Computed values

gaseous Ga(C8H14NO)(NMe2)2 (C8H14NO has SMILES CC([O-])=CC(C)=NC(C)C) (from the crystal with space group P21/c, 4 formula units per primitive cell) was studied in rev-vdW-DF2, where its minimum harmonic wave number equals 30 cm-1.